Simulation summary

La2CuMnS5 (Cmc21) by DFT (r2SCAN) → logarithmic volume derivative of the magnetic moment 0.54, bulk modulus (K) 71.9 GPa